Simulation summary

When tetragonal Ba2ZrTiO6 (P4/mmm, #123) (biaxial ε∥ = -1%, (110) plane) is calculated with r²SCAN, the ΔE vs. the undeformed cell is 3.414 meV per atom and the average in-plane stress (tensile positive) is -3.730 GPa.

We ran MACE-MPA-0 (machine-learned potential) on monoclinic La4Y2O9 (C2/m, #12) (biaxial ε∥ = +1%, (001) plane) and found that its ΔE vs. the undeformed cell is 0.661 meV per atom and its average in-plane stress (tensile positive) is 0.658 GPa.